Calculated properties

[r²SCAN] Pt3Rb2Se4 [Fmmm]: energy of formation = -0.80 eV per atom
[HSE06] InCuF6 [P42nm]: energy of formation = -2.04 eV per atom
[r²SCAN] Be2HgO3 [Cmmm]: energy of formation = -1.96 eV per atom
[r2SCAN+U] α-Fe2O3 [R-3c]: energy of formation = -1.70 eV per atom [experimental value: formation enthalpy -822.2 kJ/mol, or -1.704 eV/atom (trigonal, 293 K)]
[PBE] RhIr2Si [I4/mcm]: energy of formation = -0.45 eV per atom
[r2SCAN+rVV10] Sc2OCl [P3m1]: energy of formation = -2.42 eV per atom
[r²SCAN] SnGd2Ge2 [P4/mbm]: energy of formation = -0.76 eV per atom
[r2SCAN+U] Li2CoMn3O8 [R-3m]: energy of formation = -1.94 eV per atom
[r²SCAN] CrLi4O4 [Cmcm]: energy of formation = -2.17 eV per atom
[r²SCAN] AuLi3C4 [I4/mmm]: energy of formation = 0.16 eV per atom
[r²SCAN] LuLiGeO4 [Imma]: energy of formation = -2.62 eV per atom
[r2SCAN+rVV10] gallium antimonate [P2/c], spin-restricted: energy of formation = -1.86 eV per atom